First-principles data

NbVO4 in Cmcm
functional: DFT-PBEsol
remark: doubtful: two programs disagree under PBEsol
ΔH_mix relative to VO2 (Cmcm) and NbO2 (Cmcm): -44.8 meV/atom